First-principles data

DFT-r2SCAN gives ordered Fe₂Sb₀.₅As₀.₅ (Imma) a density of electronic states g(E) within roughly 0.4 eV on either side of the Fermi level of 0.497 states/eV per atom, a spin polarization near EF of -28.22 %, an ω_max(Γ) of the simulation cell of 301.9 cm-1, a maximum atom-resolved spin moment of 2.990 Bohr magnetons and an excess enthalpy over a mechanical mixture of P4/nmm Fe₂As and P4/nmm Fe₂Sb of 28.12 meV atom⁻¹.